Calculated properties

At the HISS level, a Si dangling bond (backed by two Si and one Ge) with N in place of the Si near the interface of SiO2 on Si0.5Ge0.5(001) strained to Si (0.8 angstroms inside the Si₀.₅Ge₀.₅ from interface 2) (remark: one site in one model; shallow levels aren't counted) shows a stable charge from the valence band maximum to the conduction band minimum of Si₀.₅Ge₀.₅ of 0.00 e.